Calculations on Mn2WB2 in P42/mnm, No. 136 with r²SCAN yield an anisotropy field in r2SCAN of -10.0 T, a magnetic hardness κ in r2SCAN of 0.00, a bound on the energy product in r2SCAN of 0 kJ/m³ and a magnetisation μ0M in r2SCAN of 1.00 T.